step in which adsorbed RhCl(PF3)2 and adsorbed AlCl3 react to give adsorbed Rh(PF3)2 and adsorbed AlCl4 on Al/Rh-terminated RhAl(110); rev-vdW-DF2 (remark: this method puts whole depositions too far uphill); energy of reaction with all species adsorbed separately: -0.44 eV
bare Ru(0001) slab, reaction HfCl4 → HfCl3* + Cl* at a full inhibitor layer of 1-hexyne (bound by BuCCH → C6H9* + ½ H2; 6.3 per nm²), less one molecule per cell,, 1.57 nm² supercell; optB88-vdW//r²SCAN+rVV10 (remark: not checked against measurements); reaction energy from the separated reactants to the adsorbed products: 0.90 eV